At the r²SCAN+rVV10 level, Cs$_{3}$HI$_{2}$ [No. 164] shows a ΔE$_{hull}$ of 58 meV/atom, an E$_{coh}$ of 2.51 eV/atom, a mass density of 3.82 g cm⁻³ and a ΔE$_{f}$ with SOC of -1.235 eV/atom.